beta-Si<sub>3</sub>N<sub>4</sub>, H interstitial defect complexed with a substitutional Ge impurity at the Si site, charge 0, spin 1/2, about Cs symmetry, nucleus: N with 2 Si at 1.72 Å and 1 Ge at 1.85 Å, 1.85 Å from the atom with the most spin | DFT-HSE06 (remark: this charge is never the stable one) | isotropic ¹⁴N hyperfine coupling a 11.1 MHz | axial ¹⁴N hyperfine coupling b (A∥ = a + 2b) 7.94 MHz | quadrupole coupling eQVzz/h of ¹⁴N -1.96 MHz | field-gradient asymmetry η 0.35 | net spin on the atom (in its Voronoi cell) 0.138 electrons | net s spin on the atom (in its PAW sphere) 0.006 electrons
Si<sub>2</sub>N<sub>2</sub>O (space group No. 36), H interstitial defect complexed with a substitutional F impurity at the O site, charge -1, spin 1/2, about Cs symmetry, nucleus: N with 3 Si at 1.71 to 1.79 Å, 1.79 Å from the atom with the most spin, mean of 2 alike | DD-PBE0 on HSE06 geometries (remark: this charge is never the stable one) | isotropic ¹⁴N hyperfine coupling a 20.2 MHz | axial ¹⁴N hyperfine coupling b (A∥ = a + 2b) 1.70 MHz | quadrupole coupling eQVzz/h of ¹⁴N -2.40 MHz | net spin on the atom (in its Voronoi cell) 0.040 electrons
AlN (aluminum nitride), Al monovacancy, charge 0, spin 3/2, about C3v symmetry, nucleus: N with 3 Al at 1.86 Å, 3.36 Å from the atom with the most spin | PBEsol on HSE06 geometries | isotropic ¹⁴N hyperfine coupling a 7.30 MHz | axial ¹⁴N hyperfine coupling b (A∥ = a + 2b) 7.93 MHz | quadrupole coupling eQVzz/h of ¹⁴N 3.38 MHz | net spin on the atom (in its Voronoi cell) 0.535 electrons
GaN (gallium nitride), interstitial N complexed with a substitutional B impurity at the Ga site, charge 0, spin 1/2, about Cs symmetry, nucleus: N with 1 N at 1.35 Å and 3 Ga at 1.94 to 2.01 Å, 1.35 Å from the atom with the most spin | r²SCAN on HSE06 geometries (remark: in a test radical the isotropic part was over 25% off the all-electron value) | isotropic ¹⁴N hyperfine coupling a 14.6 MHz | axial ¹⁴N hyperfine coupling b (A∥ = a + 2b) 12.3 MHz